Calculated properties

first transition state in the aqueous cleavage of the Si-N bond of Si(CH2SiH3)(OH)2-NHSiH3 (a cluster model of SiCN) by F⁻ with NH4⁺, 3 further explicit waters, etchant at 1 mol/L, its parts already together, associative path; at this point: Si-F forms by B3LYP-D4/C-PCM => r(Si–N_leaving) 1.717 Å, abs(ν_imag) 82 cm^-1, internuclear distance of the nascent Si–F bond 2.440 Å, angle between the incoming and leaving groups at the reaction center 75 degrees
amorphous Ga-Zn mixed oxide with a molar Ga-to-Zn ratio of 1:2, O atom (bonded to 1 Ga and 2 Zn at 1.82 to 1.96 Å) (the higher in coupling of 2 such), pristine, quenched model 5 by LAK on r²SCAN geometries (remark: such values missed their lab check; a learned potential made the glass) => ¹⁷O NMR quadrupolar coupling parameter C_Q 4.65 MHz
rutile SnO₂(110) hydroxylated to 4.7 terminal OH and 4.7 bridging OH per nm², surface O atom (bonded to 2 Sn, and to Zn of the adsorbate; 0.7 Å below the adsorbate-free surface's top heavy atom; one of 2 alike) beside the adsorbed product of the step O-H* + O-ZnEt* → (O)2Zn* + C2H6 (earlier: ZnEt2 binds at O-H and loses Et as C2H6), surface concentration Γ = 0.78 nm⁻² by r²SCAN+rVV10 (remark: the product may have lower forms) => min. O-Sn bond distance 2.04 Å, longest O–Sn bond length 2.06 Å, d(O–Zn_ads) 2.15 Å
Σ67 (337)[1-10] symmetric tilt grain boundary in rock-salt MgO by DFT (r2SCAN) => largest cavity radius, center to nearest nucleus 2.43 Å
SrO (space group Fm-3m), cleavage on the (111) plane, with a stepped cut in a cell of 7.30 × 7.30 Å at 60° by r²SCAN+rVV10 on r²SCAN geometries (remark: not checked against measurements; may depend on the slab's thickness) => ideal work of separation to form two relaxed surfaces in the most favorable configuration found with r2SCAN 2.97 J/m^2
monoclinic ZrO2(010) between TiN(001) electrodes with 5.5 more O per nm², Ti atom (bonded to 5 N at 1.96 to 2.16 Å and 1 O at 2.16 Å; bonded to the added O; 2.2 Å into the electrode from the electrode's other outer plane) at O on N's site (4.3 Å into the electrode from the electrode's outer plane) in a stack by r²SCAN ΔSCF (remark: atoms' shifts narrowly missed their lab check; one small model of the interface) => Fermi-level-referenced Ti 2p3/2 binding energy (calibrated with one measured line) 455.34 eV, Ti 2p core-level shift relative to the mean binding energy inside the defect-free electrode 0.30 eV
HI/IrSi(011) (b < a < c setting, Si-terminated) with 8.9 I/nm² preadsorbed, cell cross-section 1.57 nm^2 by optB88-vdW//rev-vdW-DF2 (remark: the same calculation in rev-vdW-DF2 missed its lab check on clean surfaces; an adsorbed state may be short-lived; it binds differently on the clean surface) => ΔE_ads relative to the clean surface (positive = weaker adsorption) 0.06 eV
atomic N adsorbed on bare NiO(100), coverage 0.73 per nm² by r²SCAN+rVV10 (remark: not checked against measurements; no Hubbard U; a bond of the surface opens) => ΔE_ads (negative means binding) -2.48 eV, adsorption energy E_ads, with ½ E(N₂) as the adsorbate reference 2.31 eV
amorphous HfO2 with 6.7 OH per nm², after adsorbing 6.7 HCl per nm², removal of one surface atom as HfCl4(g), 1.20 nm² cell by RPBE//r²SCAN+rVV10 (remark: not checked against measurements; a rebuilt layer, which a real surface needn't reach; an upper bound; one patch of a glass that a learned potential made) => E_removal (easiest site found, any ligands from the surface) 0.92 eV
gas-phase protolytic ligand exchange between TaBr₅ and HN(CH₃)₂ forming Ta(N(CH₃)₂)Br₄ and HBr by ωB97X-D3(BJ) => Ta–Br interatomic distance for the bond that reacts in the first reactant 2.46 Å, Mayer bond order of the reacting Ta-Br bond in the first reactant 1.15, Hirshfeld charge q_Ta in reactant 1 0.48 e, r(H-N) for the reacting bond of reactant 2 1.01 Å, Mayer bond order in reactant 2 of the H–N bond involved in the reaction 0.98
added boron atom in amorphous Ta₃₆Si₁₄N₅₀, in one cell, at the most stable site, with nearby atoms N 1.44, N 1.52, N 1.53, Si 2.19, Ta 2.58, Ta 2.71, Ta 2.95 Å away by DFT (r2SCAN) (remark: a learned potential made the glass) => ν_min of the three B modes (host fixed) 437 cm^-1, ν_2 of B (fixed host, ν_1 ≤ ν_2 ≤ ν_3) 852 cm^-1, highest of the three B vibrational frequencies with host atoms fixed 999 cm^-1
adsorbate-free AlN(10-10), ordered monolayer of the amine C10H6F17N (R-NH2 → RNH2*, R = 1H,1H,2H,2H-perfluorodecyl), coverage 2.59 molecules nm⁻², 2 per surface cell by r²SCAN+rVV10 on rev-vdW-DF2 geometries (remark: not checked against measurements; protons moved, so the layer isn't quite the equation's product) => ΔE_rxn per molecule (vs uncoated surface + gas, negative if favourable) -3.64 eV
InAlP₂ (space group P-4m2), Re atom occupying an Al lattice site by hybrid DFT (HSE06) => ZPL energy for electron capture by the +1 charge state 1.56 eV, d_FC (electron capture, initial charge state +1) 0.11 eV, emission maximum assuming radiative electron capture by a center of charge +1 1.45 eV, PL FWHM (300 K, electron capture, initial charge +1) 0.17 eV
amorphous In-Ga oxide (In:Ga = 1:2), O atom (bonded to 3 Ga; 2.51 Å from the defect) at an O vacancy with one H 3.6 Å away (charge -1; as H on metal; the missing O was bonded to 1 In and 2 Ga; the metals nearest to the vacant site are In at 1.5 Å, Ga at 1.7 Å, In at 2.5 Å, Ga at 3.0 Å and Ga at 3.3 Å) by DFT (r2SCAN) (remark: such values missed their lab check; a learned potential made the glass; metals trap two of the electrons, and in HSE06 such forms are almost never as stable as charge +1) => ¹⁷O NMR quadrupolar coupling parameter C_Q 4.84 MHz, electric field gradient asymmetry parameter 0.28
CdTe, Te vacancy next to an As atom occupying a Te lattice site, charge +1, atom: As with 4 Cd at 2.54 to 2.61 Å, part of the defect by PBEsol ΔSCF on r²SCAN geometries (remark: such values missed their lab check) => As 3d core-level binding energy shift relative to substitutional As on the Te site in charge state -1 0.56 eV
HF-induced splitting of In(OH)₂(H₂O)-PH₂ (InP model cluster) at its In–P bond under aqueous conditions, 1 M etchant, 6 more waters treated explicitly, bond from the metal to the incoming group forms first by ωB97M-V/C-PCM//B3LYP-D4 (remark: this method missed its lab check; includes the metal's uptake of water; the metal may hold too few waters) => G_rel of the reactant complex (RC) at 25 °C, with the infinitely separated reactants set to zero -46.9 kJ/mol, Gibbs free energy of the first transition state (H transfer) relative to the separated reactants at 25 °C 33.6 kJ/mol, Gibbs energy of the first intermediate relative to the separated reactants, with the bond whole and no new group other than water on the metal, 25 °C -8.9 kJ/mol, relative Gibbs free energy of transition state 2 vs. separated reactants, In–F bond forming and In–O bond breaking, at 25 °C 10.0 kJ/mol, ΔG of the second intermediate vs. separated reactants (bond intact, new ligand other than H2O on the metal, 25 °C) -32.1 kJ/mol, ΔG of the product complex vs. separated reactants (25 °C) -37.5 kJ/mol
amorphous In2O3, O atom (bonded to 4 In; 3.20 Å from the defect) at an O vacancy holding one H (charge +1; as H on metal; the missing O was bonded to 4 In; nearest metals In at 2.0 Å, In at 2.1 Å, In at 2.2 Å, In at 2.9 Å and In at 3.5 Å) by HSE06 on r²SCAN geometries (remark: such values missed their lab check; a learned potential made the glass) => ¹⁷O NMR quadrupolar coupling parameter C_Q 3.17 MHz
reaction Ni(tmeda)(C2H4)Cl* → Ni(tmeda)Cl* + C2H4* on Ni(111), tmeda: tetramethylethylenediamine by harmonic transition-state theory on r²SCAN+rVV10//rev-vdW-DF2 (remark: the same calculation in rev-vdW-DF2 missed its lab check on barriers; the path may rise further; only an estimate, as no saddle converged; further bonds break past the saddle) => log10 k_fwd (s⁻¹) at 200 °C 7.8, log10 k_fwd (s⁻¹) at 300 °C 8.7, log10 k_fwd (s⁻¹) at 400 °C 9.4, log10(k_rev/s⁻¹) at 300 °C, per site at unit coverages 2.6
polar orthorhombic (Pca21) HfO2 with Sn on 6.25% of the cation sites, (111) film at +2% biaxial strain, one quasi-random Hf30Sn2O64 cell, uniform polarization reversal through the tetragonal structure by r²SCAN+rVV10 (remark: the tetragonal structure is distorted) => V/N_cation at the transition state 33.77 Å3, computed band gap E_g (at the transition state) 4.66 eV
HfZrO₄ (space group Pc), N atom occupying an O lattice site, 2Hf+1Zr-coordinated O site (mean 2.11 Å), net spin polarization 0 μB in the +1 charge state and 1 μB in the 0 charge state by DFT (r2SCAN) (remark: a lower electronic state was found; one charge is never the lowest (negative U); one vibration describes it poorly; from an extrapolated curve; such barriers missed their lab check, and real ones can be far lower) => classical electron trapping barrier from configuration-coordinate potential energy curves, defect charge +1 before capture 0.03 eV
tetragonal GeO₂, Hg atom occupying a Ge lattice site, total magnetic moment 1 μB for q = -1 and 0 μB for q = -2 by DD-r²SCAN => mass-weighted displacement ΔQ between charge states -1 and -2 1.17 amu^½ Å, maximum atomic displacement between charge states -1 and -2 0.10 Å
saddle point for the gas-phase Ti(CH₃O)I₃ + CH₃OH → Ti(CH₃O)₂I₂ + HI protonolysis reaction, along the singlet reaction coordinate by ωB97X-D3(BJ) => imaginary-mode wavenumber (magnitude) 578 cm^-1, total Hirshfeld charge of the reactant 1 fragment -0.12 e
H at an interstitial site in amorphous In-Y oxide (In:Y = 5:1 at. ratio), q = +1, O–H group with O–In = 2.15, 2.22 Å and H···O = 1.58 Å to the next O by DFT (r2SCAN) (remark: a learned potential made the glass; this method's wavenumbers just missed their lab check) => harmonic O-H stretching frequency 2824 cm^-1, oxygen–hydrogen bond length 1.010 Å, q_Bader(H) 0.62 e
I-substituted In₂O₃ (Ia-3, 4.17% of the O sublattice, dopant concentration 1.9×10²¹ cm⁻³), periodically repeated neutral dopants, lattice constants fixed at the undoped r2SCAN values, no SOC by DFT (r2SCAN) (remark: not checked against measurements) => doped-to-undoped band velocity ratio at the Fermi surface, corrected for supercell band folding 0.97, unfolded spectral weight at the Fermi level 87 %, I character of the band at the Fermi surface 3.2 %, host band weight on the substitution site before doping (at the Fermi surface) 1.9 %